Calculated properties

a single Ni interstitial in densified amorphous SiO₂ (Fermi level at mid-gap) was studied in DD-PBE0 on r²SCAN geometries (remark: not checked against measurements; the glass is a bond-switching model), where its most stable charge state equals 1 e.

the Ge(OH)₂F-GeH₃ + CH3COOOH reaction (aqueous Ge-Ge oxidation, cluster model of Ge) (3 further explicit waters, etchant at 1 mol/L, multistep oxidation) was studied in PBE0-D3(BJ)/SMD//B3LYP-D4 (remark: this method missed its lab check), where its Gibbs energy of the reactant complex relative to the separated reactants (25 °C) equals 15.4 kJ/mol, its Gibbs energy of the first transition state relative to the separated reactants (Ge-O forms and 2 H transfers, 25 °C) equals 60.1 kJ/mol, its Gibbs energy of the first intermediate relative to the separated reactants (adduct, 25 °C) equals 35.6 kJ/mol, its Gibbs energy of the second transition state relative to the separated reactants (Ge-O forms, 25 °C) equals 60.0 kJ/mol, its Gibbs energy of the second intermediate relative to the separated reactants (adduct, 25 °C) equals 49.4 kJ/mol and its Gibbs energy of the third transition state relative to the separated reactants (Ge-O forms, Ge-Ge breaks and O-O breaks, 25 °C) equals 95.0 kJ/mol.

The ligand transfer F* + MoO2Cl2 → Cl* + MoO2FCl, which hands Cl to a top La atom (originally bonded to 9 F) on LaF₃ (0001) surface (1.33 nm² cell) was studied in ωB97M-V//r²SCAN+rVV10 (remark: not checked against measurements; other bonds change too), where its reaction energy (from the separated reactants to the separated products) equals -0.17 eV, its reaction energy (from the separated reactants to the adsorbed products, before desorption) equals -1.48 eV and its desorption energy of the gaseous product equals 1.31 eV.

A defect pair of a N interstitial and a Lu monovacancy in orthorhombic LuSi [Cmcm] (in a hole beside the vacant site) was studied in DFT-r2SCAN (remark: probably only metastable against splitting into two defects), where its relaxation volume (192-site supercell) equals 0.2 Å³, its distance from the defect atom to the nearest Si atom equals 1.92 Å, its distance from the N defect atom to the center of the vacant site equals 2.13 Å and its Bader charge of the N defect atom equals -2.07 e.

Within PBEsol on r²SCAN+rVV10 geometries, a polar Pca2_1 HfO₂(001) slab between the (110) faces of two tungsten electrodes shorted together (8 cation planes thick, bcc W strained to fit the film, abrupt single-domain model, polarization counted from cubic fluorite, polarized from bottom to top, with one O moved from the film's outermost layer into the electrode at the bottom interface, one per 79 Å², neutral cell) (remark: the same calculation in r2SCAN+rVV10 missed its lab check) is found to have an energy to move that O into the electrode of 3.21 eV.

Within HSE06+D3(BJ)//r²SCAN+rVV10, a single H adatom on monolayer 1T-PtS2 (remark: not checked against measurements) is found to have an adsorption energy from the free atom (negative if bound) of -1.527 eV.

Within DFT-r2SCAN, a Zn atom (neighbours O at 1.90 and 1.93 Å; nearest metal Zn at 2.59 Å; 2.83 Å from the defect) at an O vacancy holding one H (charge 0; as H on metal; the missing O was bonded to 1 Ga and 3 Zn; nearest metals Ga at 2.0 Å, Zn at 2.0 Å, Zn at 2.5 Å, Zn at 2.5 Å and Zn at 2.8 Å) in a-Ga-Zn-O (cation ratio Ga:Zn = 1:2) (remark: a learned potential made the glass; this form is never the stable one in HSE06) is found to have a net s spin on the atom (in its PAW sphere) of 0.078 electrons, a net p spin on the atom (in its PAW sphere) of 0.057 electrons and a net d spin on the atom (in its PAW sphere) of 0.008 electrons.

The band of the antisymmetric N-C stretch of CH3 bonded to N (mixed with the rock of CH3 bonded to N; one mode per cell) at the reacting site after the step SiMe3(NMe2) → SiMe3* + NMe2* on bare copper (110) substrate (1.1 nm² cell) was studied in rev-vdW-DF2 (remark: such values missed their lab check in r2SCAN+rVV10; the product may have lower forms), where its harmonic wavenumber equals 1119 cm-1.

Within DFT-r2SCAN, an O atom (neighbours Ga at 1.90 Å (which has 4 O), In at 2.23 Å (5 O), In at 2.26 Å (6 O), In at 2.28 Å (6 O); 3.59 Å from the defect) at an O vacancy with one H 4.2 Å away (charge -1; as H on metal; the missing O was bonded to 1 In and 2 Ga; the metals nearest to the vacant site are Zn at 1.7 Å, In at 1.8 Å, In at 2.3 Å, In at 2.4 Å and Ga at 3.5 Å) in amorphous 4:1:1 indium-gallium-zinc oxide (remark: not checked against measurements; a learned potential made the glass; metals trap two of the electrons, and in HSE06 such forms are almost never as stable as charge +1; without the cell's charged background, about 0.2 eV higher per unit of positive charge; with the core hole its sign may differ) is found to have an initial-state O 1s binding-energy shift (relative to its element's mean in the defect-free film) of -0.21 eV and an initial-state O 1s binding-energy shift (relative to the same atom without the defect) of -0.41 eV.

Within DFT-r2SCAN, a (V_N + 2H) defect near the interface of Al₂O₃ with the GaN(0001) substrate (4.1 Å into the GaN from interface 1, the Ga face, (0001), of GaN against Al2O3) (remark: one site in one model; the same calculation in HSE06 missed its lab check) is found to have a transition level above valence band of GaN (+3/+1) of 0.30 eV.

Within DFT-PBEsol, tetragonal (P42/nmc) ZrO2 with Sc on 12.5% of the cation sites and W on 6.25% of the cation sites (stress-free, one quasi-random Zr26Sc4W2O64 cell) (remark: the same calculation in r2SCAN+rVV10 missed its lab check; the tetragonal cell is distorted, and is tetragonal only on average) is found to have a mean static permittivity (at fixed strain) of 44.7, a lowest principal static permittivity (at fixed strain) of 24.5, a middle principal static permittivity (at fixed strain) of 49.1 and a highest principal static permittivity (at fixed strain) of 60.5.

Within DFT-r2SCAN, a defect pair of an O monovacancy and an O monovacancy in α-quartz SiO₂ [P3₂21] (net spin 0 μB at charge 0 and 1 μB at charge -1, in a metastable form at charge 0) (remark: such values missed their lab check) is found to have a relaxation energy (charge 0, from the geometry of charge -1) of 1.28 eV, a Huang Rhys factor (charge 0, from the geometry of charge -1) of 43, an effective phonon energy (charge 0, along the 0/-1 configuration coordinate) of 24 meV, an effective phonon energy (charge -1, along the 0/-1 configuration coordinate) of 26 meV and an emission width at 0 K (hole capture at charge -1) of 0.59 eV.

A (101) slab of monoclinic HfO₂ [P2₁/c] (baddeleyite structure, axes a < b < c, β = 100°, 16.8 Å slab, relaxed in the 1×1 cell, cut between atomic planes 1.10 Å apart, with O outermost on both sides, for the outermost O atom) was studied in DFT-r2SCAN, where its outward displacement from the bulk site equals 0.14 Å, its lateral displacement from the bulk site equals 0.23 Å, its Bader charge equals -1.26 e and its shortest O-Hf distance equals 1.949 Å.

gaseous CrO2Et2 (name: diethyldioxochromium) was studied in ωB97M-V//ωB97X-D3(BJ), where its Cr 3d share of the extra electron's orbital in the relaxed anion equals 75 %, its O 2p share of the extra electron's orbital in the relaxed anion equals 15 %, its C 2p share of the extra electron's orbital in the relaxed anion equals 4 % and its root-mean-square radius of the extra electron's orbital in the relaxed anion equals 1.2 Å.

Within rev-vdW-DF2, an adlayer of iPr-dad on Ni/Si-terminated NiSi(010) (axes b < a < c) (1.73 nm² cell, iPr-dad: 1,4-diisopropyl-1,4-diazabutadiene) (remark: a lone adsorbate has a lower form) is found to have a work function (0.6 per nm²) of 4.20 eV and a mean Bader charge per adsorbate (0.6 per nm²) of -2.04 e.

Within r²SCAN+rVV10, the band of the O-H stretch of OH bonded to three La (one mode per cell) at the reacting site after the step O-H* + HfCl4 → O-HfCl3* + HCl on hydroxyl-covered (0001) facet of hexagonal-phase La₂O₃ (10.0 OH/nm²) (1.2 nm² cell) (remark: not checked against measurements; one of several forms of this termination; the product may have lower forms) is found to have an infrared intensity (per cell, field normal to the surface) of 16 km/mol.

the dissociation of adsorbed N(CH₃)₂ into adsorbed CH₃NCH₂ and H on the C-covered, Si-terminated NbSi₂(101̄2) surface (5.9 C nm⁻²) (1.53 nm² cell) was studied in rev-vdW-DF2 (remark: the layer has a lower arrangement that the search missed; the surface itself rearranges; counts from the reactant's rearranged layer; the top may be too high, as its layer is in a higher form than the reactant's; the search may have missed a lower arrangement of the layer; the layer is metastable; a lower path, on which other bonds change too, may exist; the barrier may be too low, as DFT didn't follow the whole path), where its C-H distance in the transition state (breaking bond) equals 1.95 Å, its magnitude of the transition state's imaginary frequency (rigid slab) equals 50 cm-1, its net Bader charge on the adsorbate in the transition state equals -0.75 e and its zero-point correction to the forward barrier equals -0.13 eV.

Within rev-vdW-DF2 with spin-orbit coupling, a bilayer of GaSe-type GaInS2 (S-Ga-In-S from the bottom) on SnS2 in AbC BccB stacking (sites lettered from the bottom, anions in capitals, strained to a common lattice) (remark: not checked against measurements) is found to have a valence band maximum relative to the vacuum above (at 0.28 of the way from Γ to K) of -6.677 eV, a share of the valence band maximum on layer 1 from the bottom of 11 %, a share of the valence band maximum on layer 2 from the bottom of 89 %, a conduction band minimum relative to the vacuum above (at M) of -5.809 eV, a share of the conduction band minimum on layer 1 from the bottom of 97 % and a share of the conduction band minimum on layer 2 from the bottom of 3 %.

Within DFT-HSE06, Se-site H in rock-salt PbSe is found to have a distance from the H atom to its nearest neighbour, Pb (charge +1) of 2.24 Å and a displacement of the H atom from the lattice site (charge +1) of 1.03 Å.

Within rev-vdW-DF2, the band of the C-H stretch of CH3 bonded to N (the lower in wavenumber of 2 such; one mode per cell) at the reacting site after the step SiMe3(NMe2) → SiMe3* + NMe2* on clean β-Si₃N₄(0001) surface (1.5 nm² cell) (remark: such values missed their lab check in r2SCAN+rVV10; the product may have lower forms) is found to have a harmonic wavenumber of 2868 cm-1.

Pd-doped Rh(100) (one substitutional Pd in the topmost layer) was studied in r²SCAN+rVV10 on rescaled rev-vdW-DF2 geometries (remark: the same calculation in rev-vdW-DF2 missed its lab check on pure metals), where its substitution energy (Pd taken from solid Pd, Rh returned to solid Rh) equals -0.30 eV and its segregation energy (from the like site 3.7 Å deep, negative if this site is favored) equals -0.59 eV.

O-site N in cubic Sc₂O₃ (net spin 1 μB at charge +4 and 2 μB at charge +3, in a metastable form at charge +4) was studied in DFT-HSE06 (remark: may be a broken-symmetry spin state; one charge is never the lowest (negative U); an unsure charge correction; one charge would lose its carrier to a band; the carrier changes its orbital on the way; from an extrapolated curve; such barriers missed their lab check, and real ones can be far lower), where its classical capture barrier from the configuration-coordinate curves (hole capture at charge +3) equals 0.31 eV.

An ordered monolayer of the carboxylic acid C13H26O2 (R-COOH → RCOO* + H*, R = dodecyl, H* on a surface anion) on pristine RuO₂(110) (3.4 molecules per nm², 2 per cell) was studied in optB88-vdW on rev-vdW-DF2 geometries (remark: not checked against measurements; r2SCAN+rVV10's magnetism here may be an artefact; without spin, though the layer may be magnetic), where its reaction energy per molecule (from the uncoated surface and the gas, negative if favourable) equals -3.77 eV.

Ga on Zr's site next to Ga on Zr's site in monoclinic ZrO2 [P21/c] (charge -1, spin 1/2, about C1 symmetry, nucleus: Ga with 4 O at 1.91 to 1.94 Å, part of the defect, 2.61 Å from the atom with the most spin) was studied in DD-PBE0 on HSE06 geometries (remark: this charge is never the stable one; the isotropic part lacks core polarization), where its isotropic ⁶⁹Ga hyperfine coupling a equals -44.8 MHz and its axial ⁶⁹Ga hyperfine coupling b (A∥ = a + 2b) equals -0.98 MHz.

Within rev-vdW-DF2, Mg_5 on H-terminated Si(100)-(2×1), one H per dimer atom (lowest form found, unreacted with the surface) (remark: the same calculation in r2SCAN+rVV10 missed its lab check; a larger cell may hold a lower, longer shape; rests on an intact structure that is metastable against reacting with the surface) is found to have an energy per atom relative to the bulk metal of 0.96 eV, a binding energy per atom against free atoms (positive if bound) of 0.41 eV and an energy to split into adsorbed clusters of 3 and 2 atoms of 0.19 eV.

Within RPBE, a near-interface Si dangling bond with three C back-bonds at Al₂O₃/4H-SiC(0001) (0.8 Å into the 4H-SiC from interface 1, the Si face, (0001), of 4H-SiC against Al2O3, total charge 0, reaction: Si• + NH3 → Si-NH2 + H) (remark: one path at one site in one model; an end point may not be fully relaxed; the climb out of an intermediate well exceeds this barrier; more than one step, with one saddle converged; not checked against measurements) is found to have a reverse barrier of 0.97 eV.

Within r²SCAN+rVV10//rev-vdW-DF2, CH₂CCH adsorbed on the Ir (100) facet (remark: the same calculation in rev-vdW-DF2 missed its lab check) is found to have a formation energy (against CH4(g) and H2(g)) of 1.78 eV.

Within rev-vdW-DF2, the reaction Cu(Me-amd)* → Cu* + Me-amd* on Al-terminated θ-CuAl2(001) precovered with 6.8 CH3 per nm² (1.46 nm² cell, Me-amd: N,N'-dimethylacetamidinate) (remark: the saddle has no imaginary mode on a rigid slab; the surface itself rearranges; the layer rearranges into a higher form than its reference, and a lower one may exist) is found to have a Cu-N distance in the transition state (breaking bond) of 2.32 Å, a net Bader charge on the adsorbate in the transition state of -1.98 e and a zero-point correction to the forward barrier of -0.02 eV.

Within a mean-field microkinetic model on RPBE//rev-vdW-DF2 (worse than guessing on published processes), thermal Ni ALD on Ni(111) with (EtCp)2Ni dosed before HCOOH (doses: 10 Pa for 2 s then 100 Pa for 10 s, with 5 s purges) (remark: this model missed its lab check; the model has no sink for the precursor's carbon, so any that stays limits growth; no growth of Ni; that may be false, as this functional puts deposition too far uphill) is found to have a net Ni growth per cycle (100 °C) of 0.00 atoms/nm², a net Ni growth per cycle (200 °C) of 0.00 atoms/nm², a net Ni growth per cycle (300 °C) of 0.00 atoms/nm² and a net Ni growth per cycle (400 °C) of 0.00 atoms/nm².

O-site F in α-Al₂O₃ (net spin 0 μB at charge +1 and 1 μB at charge 0) was studied in DFT-HSE06 (remark: one charge is never the lowest (negative U); from an extrapolated curve; such values missed their lab check), where its relaxation energy (charge 0, from the geometry of charge +1) equals 2.13 eV and its Huang Rhys factor (charge 0, from the geometry of charge +1) equals 40.

Na on Al's site in InAl3P4 [P-43m] (an ordered alloy, in the growth that favours it most, with chemical potentials relative to the elements of -0.77 eV for Na and -1.24 eV for Al) was studied in r²SCAN with HSE06 band edges (remark: an unsure finite-size correction; not checked against measurements), where its formation energy with Fermi level at valence band top (charge +4) equals 2.80 eV.

An ordered monolayer of the aminosilane C10H17NSi (O-H* + R-SiMe2(NMe2) → O-SiMe2R* + HNMe2, R = phenyl) on hydroxylated rutile SnO2(110), with 4.7 terminal OH and 4.7 bridging OH per nm² (2.33 molecules per nm², 1 per cell) was studied in BEEF-vdW on rev-vdW-DF2 geometries (remark: not checked against measurements; sensitive to the slab's thickness), where its reaction energy per molecule (from the uncoated surface and the gas, negative if favourable) equals -0.76 eV.